a film of LiF(100) on KLuS2(0001) was studied in r2SCAN+rVV10, where its work of separation equals 0.181 J/m², its shortest distance across equals 2.69 Å and its interface dipole equals 0.0200 eV.